First-principles data

With r2SCAN, we obtain for the Si-site vacancy in the interface region of SiO2 on a 4H-SiC(1-100) substrate (5.6 Å into the 4H-SiC from interface 2, at a site bonded to 4 C) (remark: one site in one model; one charge is only metastable; the same calculation in HSE06 missed its lab check) a transition level above valence band of 4H-SiC (-3/-4) of 2.96 eV.